Simulation summary

- rhombohedral Bi₂Se₃ [R3̄m], Si_{Se} center, on the 6c site with 3 Bi neighbours at a mean 2.85 Å: HSE06 r_min(Si–Se), charge state q = +4 2.35 Å, Δr(Si) from the lattice site, q = +4 2.19 Å, r_min(Si–Se), charge state q = 0 2.36 Å, Δr(Si) from the lattice site, q = 0 0.44 Å